With r²SCAN+rVV10, we obtain for tetragonal AcAg$_{2}$KTe$_{4}$ (I4mm) a volume of 30.3 Å³/atom. With r²SCAN+U fit to orders, Monte Carlo, we obtain for orthorhombic NiMn$_{2}$B$_{2}$O$_{6}$ (Pnn2) (transition: Curie) a Curie temperature by the fit to orders of 49 K. Calculations on tetragonal CuAg$_{2}$KO$_{4}$ (P4/mmm) with a test of r²SCAN's magnetic order (no splitting calculated) yield a mean altermagnetic splitting in HSE06 of 0.000 eV. Calculations on orthorhombic RbTe (Pmma) with r²SCAN+rVV10 yield a net moment of 0.00 μB/atom. Calculations on orthorhombic V$_{3}$O$_{5}$F (Pmn2$_{1}$) with r²SCAN+U+rVV10 yield an energy of formation of -2.62 eV/atom. Calculations on triclinic N$_{2}$S$_{5}$Cl$_{8}$O$_{4}$ (P1) with r²SCAN+D3 yield a calculated band gap of 2.30 eV. Calculations on tetragonal PbAgSeF (P4/nmm) with HSE06 with spin-orbit coupling yield an excess of the least direct gap over the band gap by HSE06 with spin-orbit coupling of 0.38 eV and a narrowing of HSE06's band gap by spin-orbit coupling of 0.19 eV. Calculations on cubic K$_{2}$GeH$_{6}$ (Fm-3m) with r²SCAN yield a volume of 13.5 Å³/atom. With r²SCAN, we obtain for orthorhombic CrKSe (Cmcm) a net moment of 0.00 μB/atom. Calculations on monoclinic EuB$_{2}$O$_{3}$F$_{2}$ (P2$_{1}$) with r²SCAN yield an energy of formation of -3.05 eV/atom. With r²SCAN+rVV10, we obtain for tetragonal AgBrF$_{5}$ (P4/m) a volume of 18.4 Å³/atom. Calculations on trigonal Os$_{2}$Li (P-3m1) with r²SCAN yield a volume of 14.3 Å³/atom. Calculations on orthorhombic TaBiO$_{4}$ (Cmc2$_{1}$) with r²SCAN yield a net moment of 0.00 μB/atom. Calculations on KTiTaO5 (P21/m) with r²SCAN yield a calculated least direct gap of 3.70 eV. With r²SCAN, we obtain for cubic ZnLu$_{3}$N (Pm-3m) a net moment of 0.00 μB/atom. With r²SCAN, we obtain for tetragonal Al$_{2}$TiSi (I4/mmm) a net moment of 0.00 μB/atom. Calculations on GdNiP (P-6m2) with r²SCAN yield a largest atomic moment of 7.12 μB, a magnetisation of 1.64 T, a size of the spin polarisation at Fermi level of 40 % and a lead of parallel spins over the best other order of 43 meV per magnetic atom. With r²SCAN0, we obtain for cubic CaCsCl$_{3}$ an energy of formation of -2.66 eV/atom. With GGA-PBE, we obtain for rhombohedral MnKF$_{4}$ (R-3) a net moment of 0.67 μB/atom. With r²SCAN, we obtain for hexagonal WLiN$_{2}$ (P6$_{3}$/mmc) a volume of 9.6 Å³/atom. With HSE, we obtain for orthorhombic TaTlSe$_{3}$ (Cmc2$_{1}$) a calculated band gap of 0.00 eV. With r²SCAN, we obtain for NaRuF6 (R-3) a density of 3.39 g/cm³, an energy above competing phases of -145 meV/atom and a cohesive energy of 3.91 eV/atom. With HSE, we obtain for trigonal HfBe$_{2}$S$_{4}$ (P-3m1) a calculated least direct gap of 2.83 eV. Calculations on NaSb3O8 (R-3) with r²SCAN yield a volume of 11.1 Å³/atom.